cubic Sc<sub>8</sub>O<sub>6</sub>N (Fm-3m, No. 225); r2SCAN; enthalpy of formation -2.84 eV atom⁻¹
cubic CoRu<sub>3</sub>Ga<sub>4</sub>(211) (Im-3m, No. 229); r2SCAN; surface energy σ 1.98 J/m^2
tetragonal BaPb<sub>4</sub>Se<sub>5</sub>(130) (I4/m, No. 87); r2SCAN+rVV10; surface energy σ 0.34 J/m^2
cubic TaTc (Pm-3m, No. 221); r2SCAN; mean imaginary relative permittivity ε″ due to interband transitions in the 800–2500 nm range 8.3; average 700–1350 nm optical absorption per particle volume for a small spherical nanoparticle in water 2.7 μm² per μm³; average 400–700 nm optical absorption per particle volume for a small spherical nanoparticle in water 6.8 μm² per μm³